Simulation summary

DFT (PBEsol) gives tetragonal In$_{2}$N$_{5}$Sc$_{3}$ (space group I4/mmm, #139) (+1.5% biaxial strain in (110), no Poisson relaxation) an E(ε) − E(0) of 6.941 meV atom⁻¹ and a half-trace of the in-plane stress tensor (compression negative) of 6.342 GPa.

PET-MAD-S 1.6+D3(BJ) (machine-learned potential) gives rhombohedral Ge$_{5}$N$_{8}$Si (space group R$\bar{3}$m, #166) (+0.75% equibiaxial strain in (11$\bar{2}$0)) an E(ε) − E(0) of 1.987 meV atom⁻¹ and a half-trace of the in-plane stress tensor (compression negative) of 4.394 GPa.

PET-OMat-S (machine-learned potential) gives rutile vanadium dioxide (uniaxial strain ε = -2% along [100]) an E(ε) − E(0) of 2.225 meV atom⁻¹ and a uniaxial stress (tension positive) of -3.468 GPa.

CHGNet 0.3.0 (machine-learned potential) predicts that tetragonal CaO$_{4}$SrV (space group I4mm, #107) (+4.5% shear, axes [110] and [001]) has an E(ε) − E(0) of 3.422 meV atom⁻¹ and a τ of 1.921 GPa.

DFT (PBEsol) gives hexagonal InMo$_{3}$Te$_{3}$ (space group P6$_{3}$/m, #176) (-0.5% equibiaxial strain in (11$\bar{2}$0)) an E(ε) − E(0) of 0.565 meV atom⁻¹ and a half-trace of the in-plane stress tensor (compression negative) of -0.674 GPa.

SevenNet-0 (machine-learned potential) predicts that cubic Al$_{12}$Mo (space group Im$\bar{3}$, #204) (uniaxial strain ε = -3% along [111]) has an E(ε) − E(0) of 2.600 meV atom⁻¹ and a uniaxial stress (tension positive) of -1.607 GPa.

bond-order (force field) predicts that trigonal CdTe$_{2}$Zn (space group P3m1, #156) (+1.5% equibiaxial strain in (0001)) has an E(ε) − E(0) of 3.952 meV atom⁻¹ and a half-trace of the in-plane stress tensor (compression negative) of 1.304 GPa.

r²SCAN+D4 predicts that a sheet of GaS (+1.2% biaxial strain in its plane) has an E(ε) − E(0) of 2.517 meV atom⁻¹ and a mean in-plane stress (σ$_{xx}$ + σ$_{yy}$)/2 (negative in compression) of 1.318 N/m.

SevenNet-0 (machine-learned potential) gives AuCuSn8 (space group C222) (-1% uniaxial strain along [010]) an E(ε) − E(0) of 0.208 meV atom⁻¹ and a uniaxial stress (tension positive) of -0.250 GPa.

DFT-LDA predicts that trigonal Bi$_{2}$SbSe$_{3}$ (space group P3m1, #156) (+2% equibiaxial strain in (0001)) has an E(ε) − E(0) of 6.011 meV atom⁻¹ and a half-trace of the in-plane stress tensor (compression negative) of 1.716 GPa.

DFT (PBE) gives rhombohedral lithium hydroxide (space group R3m, #160) (uniaxial strain ε = -1.5% along [0001]) an E(ε) − E(0) of 0.514 meV atom⁻¹ and a uniaxial stress (tension positive) of -1.407 GPa.

GFN1-xTB (tight binding) gives zinc-blende AlAs (space group F-43m) (+1% biaxial strain in the (001) plane, other dimensions held) an E(ε) − E(0) of 1.917 meV atom⁻¹ and a half-trace of the in-plane stress tensor (compression negative) of 1.377 GPa.

PET-OMat-S (machine-learned potential) gives Pd2GeSi (space group P21) (-1.2% biaxial strain in the (001) plane) an E(ε) − E(0) of 0.558 meV atom⁻¹ and a half-trace of the in-plane stress tensor (compression negative) of -0.251 GPa.

MACE-MPA-0 (machine-learned potential) gives monoclinic KLa$_{2}$RbTe$_{4}$ (space group C2/m, #12) (+1.5% strain along [001], no Poisson relaxation) an E(ε) − E(0) of 1.553 meV atom⁻¹ and a uniaxial stress (tension positive) of 0.803 GPa.

DFT-LDA gives monoclinic CaLa$_{2}$O$_{6}$Ti (space group P2$_{1}$/c, #14) (+1.5% strain along [010], no Poisson relaxation) an E(ε) − E(0) of 2.156 meV atom⁻¹ and a uniaxial stress (tension positive) of 3.483 GPa.

PW91 gives Al3P2As (space group P3m1) (-1.6% biaxial strain in the (0001) plane) an E(ε) − E(0) of 6.207 meV atom⁻¹ and a half-trace of the in-plane stress tensor (compression negative) of -2.924 GPa.